cubic LaNiBi (space group F-43m, No. 216) / DFT-HSE06 / formation energy: -0.9 eV per atom
orthorhombic Al2PAsO8 (space group Cmmm, No. 65) / DFT-r2SCAN / formation energy: -2.4 eV per atom
cubic Ba2ZrTiS6 (space group Fm-3m, No. 225) / DFT-PBEsol / lowest optical phonon at the zone centre (negative if imaginary): -85.02 cm⁻¹
Nb2B (space group R-3m) / DFT-r2SCAN / formation energy: -0.3 eV per atom
monoclinic CaPbO3 (calcium metaplumbate) (space group C2/m, No. 12) / MACE-MPA-0+D3(BJ) (machine-learned potential) / bulk modulus: 97 GPa
rhombohedral K2LiP (space group R3m, No. 160) / optB88-vdW (remark: doubtful: it relaxed to a cell whose proportions differ from the given one's by over 8%) / formation energy: -0.5 eV per atom
tetragonal K2InH5 (space group P4/mmm, No. 123) / DFT (LDA) / calculated smallest direct gap: 0.829 eV
Pt2B (space group P63/mmc), +3.38% shear strain between [0001] and [11-20] / rev-vdW-DF2 / density of states within about 0.2 eV of the Fermi level: 0.593 states/eV per atom / energy relative to the unstrained cell: 0.168 meV/atom / shear stress: 0.261 GPa